SrSn3I8 (R-3m) was studied in r2SCAN, where its r2SCAN gap without the coupling equals 2.30 eV.
Y7Co2Te2 (Imm2) was studied in r2SCAN, where its bulk modulus equals 58 GPa.
Within HSE06, C13H23BrO (P21) is found to have a computed least direct gap of 5.55 eV and a computed band gap with spin-orbit coupling of 5.55 eV.
Within r2SCAN, LiB2PO6 (C2/c) is found to have an electron effective mass of 0.60 electron masses.
Ni2PtCu (I4/mmm) was studied in r2SCAN, where its colour CIELAB (L*) equals 85, its colour CIELAB (a*) equals 0.00, its colour CIELAB (b*) equals 4 and its colour CIELAB (C*) equals 4.
FePd4Au3 (P4/mmm) was studied in r2SCAN, where its log moment slope with log volume equals 0.08 and its hydrostatic bulk modulus equals 170 GPa.
Within r2SCAN, strontium metaniobate (SrNb2O6) (Pbam) is found to have a gap slope with pressure of 12.6 meV/GPa, a computed gap slope with log volume of -1.45 eV, a computed least direct gap slope with log volume of 0.91 eV and a hydrostatic bulk modulus of 115 GPa.
Within r2SCAN+rVV10, Rb4H2IBr (P2/m) is found to have an electrons per atom (filled shells, Br 4p) of 5.8 and a band centre from the valence band top (filled shells, Br 4p) of -1.92 eV.
Ta4NiIr (I422) was studied in r2SCAN, where its elastic constant (C11) equals 360 GPa, its elastic constant (C12) equals 224 GPa, its elastic constant (C13) equals 152 GPa, its elastic constant (C33) equals 427 GPa, its elastic constant (C44) equals 94.6 GPa and its elastic constant (C66) equals 48.8 GPa.
Sr2CoZnN (P4/mmm) was studied in r2SCAN, where its shear modulus equals 33.5 GPa, its Young's modulus equals 84.5 GPa, its Poisson ratio equals 0.26, its density equals 4.92 g/cm³, its hydrostatic bulk modulus equals 55.5 GPa and its universal anisotropy index equals 2.3.
Ag8Ga3 (C2/m) was studied in r2SCAN, where its permittivity at 633 nm (ε1) equals -16 and its permittivity at 633 nm (ε2) equals 14.
Within r2SCAN, Y6Ru5Pt (Immm) is found to have a computed band gap of 0.0 eV.